DFT results

r2SCAN predicts that wurtzite AlN containing 16.7 at.% boron relative to total cations ((0001) film at -2% biaxial strain, one quasi-random Al40B8N48 cell, single domain) (remark: the same calculation in r2SCAN+rVV10 missed its lab check; linear only in small strains; functionals disagree widely) has a piezoelectric constant d33,f of a clamped film (along its normal) of -1.61 pm/V. RPBE//rev-vdW-DF2 predicts that PO adsorbate on Al3Ti(110), Al-terminated (remark: the same calculation in rev-vdW-DF2 missed its lab check) has a formation energy (against H2O(g), PH3(g) and H2(g)) of -0.36 eV. LAK on r2SCAN geometries gives a Zn atom (bonded to 3 O and 1 H; to 4 O without the defect; 1.80 Å from the defect) at interstitial H (charge -1; as H on metal; nearest metals Zn at 1.6 Å, Zn at 1.8 Å, Zn at 2.6 Å, Ga at 2.9 Å and Zn at 3.2 Å) in amorphous Ga-Zn mixed oxide with a molar Ga-to-Zn ratio of 1:5 (remark: such values missed their lab check; a learned potential made the glass; usually not the lowest form at this charge) a quadrupole coupling C_Q of ⁶⁷Zn of 43.2 MHz. PBEsol predicts that Hf0.5Zr0.5O2 (polar orthorhombic Pca2₁) doped with Yb on 12.5% of the cation sublattice and charge-balanced by vacancies on 3.12% of O sites (stress-free, one quasi-random Hf14Zr14Yb4O62 cell, single domain, axis 1 the long one and 3 along the polarization as counted from fluorite) (remark: not checked against measurements; functionals disagree widely) has a piezoelectric constant e33 of -0.58 C/m².